Li2CuPS4 (I-42m) / DFT (r2SCAN) / hole effective mass (harmonic mean over directions): 1.999 m0
In2TlCsICl3 (Cm) / DFT (r2SCAN) (remark: doubtful) / hole effective mass (harmonic mean over directions): 1.212 m0